Calculated properties

| Crystal | Symmetry | Case | Functional | Remark | Surface energy [J/m2] |
|---|---|---|---|---|---|
| bismuth trifluoride (BiF3) | P-3c1 | (0001) slab, 10.7 Å film | r²SCAN+SOC | - | 0.34 |
| Ni3 Sb1 | I4/mmm | (100) slab, 9.2 Å film | HISS | doubtful: it includes the strain energy of another functional's geometry | 1.93 |